Simulation summary

Formula, Theory, Remark, Result
"a single H adatom on bare tetragonal W2N(001), of the β-Mo2N type", rev-vdW-DF2, "the surface is metastable, as it has a lower form", "distance to the closest W atom at the transition state for the easiest surface hop 1.84 Å; perpendicular height at the transition state for the most favourable hop, referenced to the clean surface's highest atom 1.16 Å; Bader partial charge at the lowest-barrier hop's transition state -0.39 e; size of the adatom's Hirshfeld spin moment at the activated state of the easiest hop 0.00 μB"
single Ru adatom on W(110) with Ni in a quarter of its top layer, r2SCAN+rVV10, the added element's arrangement is assumed, "nearest-neighbor W distance at the lowest-energy site 2.39 Å; height above the topmost atom of the clean surface at the most stable adsorption site 1.80 Å; net Bader charge at the lowest-energy adsorption site -0.63 e; abs(ms) of the adatom from Hirshfeld partitioning, lowest-energy adsorption site 0.00 μB"
single Rh adatom on unpassivated W-terminated WC(0001), r2SCAN+rVV10, -, "distance to the closest W atom at the transition state for the easiest surface hop 2.45 Å; perpendicular height at the transition state for the most favourable hop, referenced to the clean surface's highest atom 1.90 Å; Bader partial charge at the lowest-barrier hop's transition state -0.68 e; size of the adatom's Hirshfeld spin moment at the activated state of the easiest hop 0.73 μB"